Simulation summary

Crystal	Space group	System	Method	Remark	Result
copper dialuminide	I4/mcm	Br at a vacancy trap on the Al sublattice, Br with 6 Al and 4 Cu neighbors, incl. Al vacancy formation, μ_Br from HBr with H$_2$ as product, μ_Al from pure Al	r²SCAN	not checked against measurements	solution energy (without zero-point energy) 2.42 eV; solution energy (with zero-point energy) 2.41 eV
niobium	Im$\bar{3}$m	Si$_\text{i}$ center	optB86b-vdW on r2SCAN geometries	not checked against measurements	solution energy (against bulk Si) 1.71 eV
hydrogenated a-SiCN containing 39 atom % H (Si$_{36}$N$_{22}$C$_{28}$H$_{54}$ supercell)	-	one CH4 molecule, lowest-energy site in one cell, centered 2.66 Å from the nearest atom of the pristine glass, shortest H–H contact 2.36 Å	r2SCAN+rVV10	not checked against measurements; the glass is a bond-switching model	solution energy (from the free gas, negative if bound) -0.29 eV; zero-point correction to the solution energy 0.04 eV
scandium trialuminide	Pm$\bar{3}$m	N$_\text{i}$ center, energetically preferred site, N with 4 Al and 2 Sc neighbors, referenced to N$_2$ gas	RPBE on rescaled r2SCAN geometries	not checked against measurements	solution energy (without zero-point energy) -0.11 eV; solution energy (with zero-point energy from r2SCAN) -0.10 eV